DFT results

r2SCAN run on TiSi2 (space group Cmcm), Hf on Si's site, the lowest of the inequivalent sites, rich limits set by the pure elements or spontaneous vacancies, ignoring other compounds (remark: not checked against measurements) finished: defect formation energy of dissolved Hf, Ti-rich chemical potentials, bulk Hf reference = 0.26 eV, defect formation energy of dissolved Hf, Si-rich chemical potentials, bulk Hf reference = 0.96 eV
r2SCAN+rVV10 on rescaled r2SCAN geometries run on CoSi (space group P2_13), one S atom captured by the Si monovacancy, S next to 7 Co and 6 Si, including the vacancy's formation, S taken from H2S with release of H2, removed Si referred to the pure element (remark: not checked against measurements) finished: energy of solution ΔE_sol (ZPE not included) = 2.37 eV, zero-point-corrected dissolution energy (zero-point term from r²SCAN) = 2.29 eV